Computed values

r²SCAN+rVV10 with HSE06 band edges gives Pm-3m ZrRu(111) on R-3m KErS2(0001) (remark: this method failed a lab check: a barrier's change between two metals on one substrate; 4f levels left out) an electron barrier of 2.89 eV and a hole barrier of 0.312 eV. r²SCAN+rVV10 gives tetragonal Si<sub>3</sub>Ge(112) [diamond structure (110)] on SiC(110) [F-43m] a work of separation of 3.29 J/m², a shortest distance across of 1.88 Å and an interface dipole of 0.175 eV. r²SCAN+rVV10 predicts that hexagonal SrAgP(0001) on hexagonal MoSe<sub>2</sub>(0001) has a work of separation of 0.695 J/m², a shortest distance across of 3.07 Å and an interface dipole of -2.38 eV. HSE06 + SOC predicts that the Si<sub>0.96875</sub>Ge<sub>0.03125</sub>/Si<sub>0.375</sub>Ge<sub>0.625</sub> heterojunction on a (001) Si<sub>0.75</sub>Ge<sub>0.25</sub> substrate has an electron barrier from the first layer into the second of 0.363 eV, a hole barrier from the first layer into the second of -0.519 eV, a theoretical first layer's gap of 0.970 eV and a theoretical second layer's gap of 0.814 eV. r²SCAN+rVV10 gives the Pt(001)–Ti-terminated tetragonal perovskite-type PbTiO<sub>3</sub>(100) interface (remark: this method failed a lab check: a work of adhesion's change between two substrates) a work of separation of 1.37 J/m², a work of adhesion (at most twice the metal's surface energy) of 1.37 J/m² and a contact angle of 117 degrees. r²SCAN+rVV10 gives Cmc21 Rb2S3(010) on Fm-3m PrN(100) a work of separation of 0.492 J/m², a shortest distance across of 3.25 Å and an interface dipole of -0.0652 eV. r²SCAN+rVV10 with HSE06 band edges predicts that P6/mmm YSi2(10-10) on R-3m NaRhO2(10-14), fit 2 (remark: this method failed a lab check: a barrier's change between two metals on one substrate) has an electron barrier of 1.97 eV and a hole barrier of 1.28 eV. r²SCAN+rVV10 predicts that orthorhombic TiGe<sub>2</sub>(010) on hexagonal MgB<sub>2</sub>(10-11) has a work of separation of 1.95 J/m², a shortest distance across of 2.12 Å and a contact potential of 1.08 eV. r²SCAN+rVV10 with HSE06 band edges gives rhombohedral RbTmO<sub>2</sub>(0001) on top of orthorhombic LaScO<sub>3</sub>(100), coincidence cell 4 (remark: 4f levels left out) a valence offset (film less substrate) of 4.13 eV and a conduction offset (film less substrate) of 3.40 eV. HSE06 with r²SCAN's spin-orbit shift predicts that a vertical WSi<sub>2</sub>N<sub>4</sub>/CdPSe<sub>3</sub> heterostructure of monolayers has a theoretical lower sheet's gap of 2.37 eV and a theoretical upper sheet's gap of 2.73 eV. r²SCAN+rVV10 gives cubic CdTe(110) on monazite NdPO<sub>4</sub>(001) a work of separation of 0.554 J/m², a shortest distance across of 2.35 Å and an interface dipole of 0.177 eV. r²SCAN+rVV10 with HSE06 band edges gives tetragonal Ir<sub>3</sub>Si(001)/orthorhombic Bi<sub>2</sub>TeO<sub>6</sub>(010) (remark: this method failed a lab check: a barrier's change between two metals on one substrate) an electron barrier of 0.191 eV and a hole barrier of 2.77 eV. r²SCAN+rVV10 predicts that cubic AlP(111)A on hexagonal BaAgP(0001) has a work of separation of 0.554 J/m², a shortest distance across of 3.17 Å and an interface dipole of 1.82 eV. r²SCAN+rVV10 gives Pm-3m HoMg(110) on F-43m AlSb(110) a shortest distance across of 2.79 Å and an interface dipole of -0.540 eV. r²SCAN+rVV10 with HSE06 band edges predicts that C2/m Y2Si2O7(110) on P63/mmc InSe(0001) has a valence offset (film less substrate) of -1.82 eV and a conduction offset (film less substrate) of 3.67 eV. r²SCAN+rVV10 with HSE06 band edges predicts that cubic YB<sub>12</sub>(100)/perovskite YScO<sub>3</sub>(100) (remark: this method failed a lab check: a barrier's change between two metals on one substrate) has an electron barrier of 2.36 eV and a hole barrier of 3.95 eV. r²SCAN+rVV10 gives bcc Cr(100) on cubic TiN(100) a work of separation of 3.90 J/m², a shortest distance across of 1.96 Å and a contact potential of 1.03 eV. a fit to the RPA's screening (on r²SCAN's bands) gives Ca2Pd3O8 (space group R-3m) an inverse range of the screening of 1.36 Å⁻¹. r²SCAN+rVV10 predicts that tetragonal SnO(001) on cubic GeTe(100) has a work of separation of 0.301 J/m², a shortest distance across of 3.66 Å and an interface dipole of -0.116 eV. r²SCAN+rVV10 gives fcc Cu(111) on trigonal CuScS<sub>2</sub>(11-20) (remark: this method failed a lab check: work of separation) a work of separation of 1.47 J/m². r²SCAN+rVV10 gives tetragonal MoSi<sub>2</sub>(101) on β-SiB<sub>3</sub>(010) a shortest distance across of 2.13 Å and an interface dipole of -0.282 eV. r²SCAN+rVV10 predicts that C49 ZrSi<sub>2</sub>(001) on fcc Cu(110), coincidence cell 2 has a work of separation of 3.01 J/m², a shortest distance across of 2.22 Å and a contact potential of -0.129 eV. r²SCAN+rVV10 gives rocksaline MgMoN<sub>2</sub>(10-12) on cubic PbS(100) a work of separation of 0.987 J/m², a shortest distance across of 2.25 Å and an interface dipole of 0.861 eV. r²SCAN+rVV10 predicts that cubic Ba<sub>3</sub>SnO(110) on cubic Li<sub>3</sub>Sb(110) (remark: this method failed a lab check: work of separation) has a work of separation of 0.527 J/m². a dielectric-dependent hybrid + SOC predicts that the Ca<sub>0.5</sub>Pb<sub>0.5</sub>TiO<sub>3</sub>/NaTaO<sub>3</sub> heterojunction on a (001) SrTiO<sub>3</sub> substrate has a hole barrier from the first layer into the second of 1.74 eV, a theoretical first layer's gap of 2.26 eV and a theoretical second layer's gap of 4.45 eV. r²SCAN+rVV10 gives rhombohedral AgInO<sub>2</sub>(01-12) on cubic PbS(100) a work of separation of 0.697 J/m², a shortest distance across of 2.40 Å and an interface dipole of 0.394 eV. r²SCAN+rVV10 with HSE06 band edges gives rhombohedral RbSmO<sub>2</sub>(0001) on top of hexagonal MoTe<sub>2</sub>(0001) (remark: 4f levels left out) a valence offset (film less substrate) of 0.297 eV and a conduction offset (film less substrate) of 3.97 eV. r2SCAN gives a (211)-oriented surface of cubic perovskite BaNbO<sub>3</sub> (space group #221) a surface energy of 1.49 J/m2. r²SCAN+rVV10 predicts that ordered CdGeAs<sub>1.5</sub>P<sub>0.5</sub> (space group #5) has a magnetic moment of 0.00 μB/atom. r²SCAN+rVV10 with HSE06 band edges gives tetragonal Pr<sub>2</sub>O<sub>2</sub>Te(103) on top of tetragonal BaTiO<sub>3</sub>(210) (remark: 4f levels left out) a valence offset (film less substrate) of 2.05 eV and a conduction offset (film less substrate) of 1.01 eV. r²SCAN+rVV10 with HSE06 band edges predicts that rhombohedral Sr<sub>3</sub>P<sub>2</sub>O<sub>8</sub>(0001) on top of apatite Ca<sub>5</sub>P<sub>3</sub>O<sub>12</sub>F(0001) has a valence offset (film less substrate) of 0.443 eV and a conduction offset (film less substrate) of 0.433 eV. r²SCAN+rVV10 gives fcc Al(100) on tetragonal Sr<sub>2</sub>ZnN<sub>2</sub>(001), coincidence cell 2 a shortest distance across of 1.90 Å and an interface dipole of 3.45 eV.